PBE0-D3(BJ)//ωB97X-D3(BJ) gives the gas-phase dissociative electron attachment e⁻ + YMe3 → YMe2⁻ + CH3 (remark: not checked against measurements) a reaction threshold energy from thermochemistry at 0 K of 1.88 eV.